When the etch step (*N)2(*NH)Si(OH) + HF(g) + NH3(g) → (*N)2SiF(OH)···*NH2 + NH3(g) (HF adding across the Si-N back bond (to *NH), with NH3 as the proton's relay) on OH/NH-terminated β-Si₃N₄(0001) (6.0 OH/nm², 6.0 NH/nm²) (computational cell spanning 1.50 nm² in the surface plane) is calculated with rev-vdW-DF2//r2SCAN+rVV10 (remark: not checked against measurements; a proton is already shared or passed in the adsorbed state; the surface is metastable, as it has a lower form), the combined adsorption energy E_ads of both molecules in the pre-reaction complex (negative if favourable) is -1.50 eV.